DFT results

Compound; Case; Theory; Remark; Result
anatase-structured TiO2–GeO2 ordered as a (001) superlattice; 5 and 1 cation planes in turn, stress-free, space group I-4m2, the ideal anatase cell's axes a ≤ b; PBEsol on r2SCAN+rVV10 geometries; not checked against measurements; "mean Born effective charge of Ti along a 6.43 e; mean Born effective charge of Ti along b 6.43 e; mean Born effective charge of Ti along c 5.44 e; mean Born effective charge of Ge along a 4.26 e; mean Born effective charge of Ge along b 4.26 e; mean Born effective charge of Ge along c 4.77 e"
Sr/Hf co-doped CaTiO3 perovskite (2 Sr replacing Ca and 2 Hf replacing Ti per 8 f.u.); one quasi-random cell, stress-free, space group Cc, pseudocubic axes a ≤ b ≤ c; PBEsol on r2SCAN+rVV10 geometries; not checked against measurements; "mean Born effective charge of Ti along a 6.34 e; mean Born effective charge of Ti along b 6.34 e; mean Born effective charge of Ti along c 5.65 e; mean Born effective charge of Hf along a 6.30 e; mean Born effective charge of Hf along b 6.30 e; mean Born effective charge of Hf along c 5.64 e"
Ba/Hf co-doped CaTiO3 perovskite (1 Ba replacing Ca and 1 Hf replacing Ti per 8 f.u.); one quasi-random cell, stress-free, space group P1, pseudocubic axes a ≤ b ≤ c; PBEsol on r2SCAN+rVV10 geometries; not checked against measurements; "mean Born effective charge of Ti along a 6.56 e; mean Born effective charge of Ti along b 6.05 e; mean Born effective charge of Ti along c 5.82 e; mean Born effective charge of Hf along a 6.15 e; mean Born effective charge of Hf along b 6.25 e; mean Born effective charge of Hf along c 6.15 e"
TiO2:Lu,Ta (rutile, 1 Lu_Ti + 1 Ta_Ti in 16 f.u.); lowest arrangement found, stress-free, space group Cm, the ideal rutile cell's axes a ≤ b; PBEsol on r2SCAN+rVV10 geometries; "not checked against measurements; the rutile cell can't hold a distortion that may lower it"; "mean Born effective charge of Ti along a 6.13 e; mean Born effective charge of Ti along b 6.13 e; mean Born effective charge of Ti along c 7.44 e; mean Born effective charge of Lu along a 4.43 e; mean Born effective charge of Lu along b 4.43 e; mean Born effective charge of Lu along c 4.91 e"